Calculated properties

compound, method, remark, result
Sc₃Al–a-HfO₂ interface, r²SCAN, a learned potential made the glass, work function of the parted electrode 3.14 eV; unrelaxed work of separation 4.01 J/m²
La₃Hf–a-HfO₂ interface, r²SCAN, a learned potential made the glass, work function of the parted electrode 2.81 eV
Re3Y on amorphous HfO2, r²SCAN, a learned potential made the glass, work function of the parted electrode 3.01 eV; unrelaxed work of separation 3.35 J/m²
Ir₃Tc–a-ZrO₂ interface, r²SCAN, a learned potential made the glass, work function of the parted electrode 4.91 eV; unrelaxed work of separation 2.04 J/m²